Calculated properties

Crystal; System; Theory; Remark; Result
bare Cu(111) surface; ordered monolayer of the carboxylic acid C3H6O2 (R-COOH → RCOO* + ½ H2, R = ethyl), 4.55 molecules per nm², 1 per cell; rev-vdW-DF2; "this kind of calculation missed its lab check; such changes were mostly too negative"; work function change upon coating -1.07 eV
bare W(110) surface; ordered monolayer of the carboxylic acid C12H24O2 (R-COOH → RCOO* + ½ H2, R = undecyl), 4.72 molecules per nm², 1 per cell; optB88-vdW on rev-vdW-DF2 geometries; "this kind of calculation missed its lab check; such changes were mostly too negative; noisy by about 0.05 eV"; work function change upon coating -2.11 eV
Al2O3(0001) (α phase, clean surface); ordered monolayer of the phosphonic acid C6H7O3P (R-PO(OH)2 → RPO3H* + H*, R = phenyl, H* on a surface anion), 5.11 molecules per nm², 2 per cell; optB88-vdW on rev-vdW-DF2 geometries; "this kind of calculation missed its lab check; such changes were mostly too negative; protons moved, so the layer isn't quite the equation's product; includes a rearrangement of the surface"; work function change upon coating (vacuum level shift, no band bending) -0.59 eV
α-cristobalite SiO2(101) slab with a single-silanol surface coverage of 4.9 per nm²; ordered monolayer of the silanetriol C6H3F5O3Si (O-H* + R-Si(OH)3 → O-Si(OH)2R* + H2O, R = pentafluorophenyl), 2.45 molecules per nm², 1 per cell; BEEF-vdW on rev-vdW-DF2 geometries; "this kind of calculation missed its lab check; such changes were mostly too negative; the silanes aren't cross-linked"; work function change upon coating (vacuum level shift, no band bending) 0.62 eV
bare Pt(111) surface; ordered monolayer of the thiol C11H24S (R-SH → RS* + ½ H2, R = undecyl), 3.75 molecules per nm², 1 per cell; rev-vdW-DF2; "this kind of calculation missed its lab check; such changes were mostly too negative"; work function change upon coating -2.07 eV
bare TiN(100); ordered monolayer of the phosphonic acid C4H11O3P (R-PO(OH)2 → RPO3H* + ½ H2, R = butyl), 4.48 molecules per nm², 2 per cell; rev-vdW-DF2; "this kind of calculation missed its lab check; such changes were mostly too negative"; work function change upon coating 0.37 eV
H-terminated Si(111) (one H per surface Si atom); ordered monolayer of the alkene C4H8 (Si-H* + R-CH=CH2 → Si-CH2CH2R*, R = ethyl), 3.13 molecules per nm², 2 per cell; r2SCAN+rVV10 on rev-vdW-DF2 geometries; "this kind of calculation missed its lab check; such changes were mostly too negative"; work function change upon coating (vacuum level shift, no band bending) -0.64 eV
bare Ag(111) surface; ordered monolayer of the thiol C11H24S (R-SH → RS* + ½ H2, R = undecyl), 5.56 molecules per nm², 2 per cell; r2SCAN+rVV10 on rev-vdW-DF2 geometries; "this kind of calculation missed its lab check; without the metal adatoms that real thiolates bind; such changes were mostly too negative"; work function change upon coating -0.85 eV